{"formula": "Cs2TlRuF6", "sg": "#225", "xc": "time-dependent r2SCAN", "position of the main maximum of −Im(1/ε) in TD-DFT [eV]": 22.3}
{"formula": "ZnIrF6", "sg": "R-3", "xc": "time-dependent r2SCAN", "position of the main maximum of −Im(1/ε) in TD-DFT [eV]": 26.8}
{"formula": "MoFe2B4", "sg": "#71", "xc": "time-dependent r2SCAN", "position of the main maximum of −Im(1/ε) in TD-DFT [eV]": 26.0}
{"formula": "Ir7Zn5B3", "sg": "#51", "xc": "time-dependent r2SCAN", "position of the main maximum of −Im(1/ε) in TD-DFT [eV]": 27.3}
{"formula": "ZrSiPo", "sg": "#129", "xc": "time-dependent r2SCAN", "position of the main maximum of −Im(1/ε) in TD-DFT [eV]": 17.5}
{"formula": "Sr2LuRuO6", "sg": "#14", "xc": "time-dependent r2SCAN", "position of the main maximum of −Im(1/ε) in TD-DFT [eV]": 31.7}
{"formula": "NbRhSb", "sg": "#216", "xc": "time-dependent r2SCAN", "position of the main maximum of −Im(1/ε) in TD-DFT [eV]": 19.7}
{"formula": "LaAgAl6", "sg": "#123", "xc": "time-dependent r2SCAN", "position of the main maximum of −Im(1/ε) in TD-DFT [eV]": 14.1}
{"formula": "Ca3GeN", "sg": "#221", "xc": "time-dependent r2SCAN", "position of the main maximum of −Im(1/ε) in TD-DFT [eV]": 13.5}
{"formula": "NbO(AsO4)", "sg": "#85", "xc": "time-dependent r2SCAN", "position of the main maximum of −Im(1/ε) in TD-DFT [eV]": 24.9}
{"formula": "EuIr2Si2", "sg": "I4/mmm", "xc": "time-dependent r2SCAN", "position of the main maximum of −Im(1/ε) in TD-DFT [eV]": 20.6}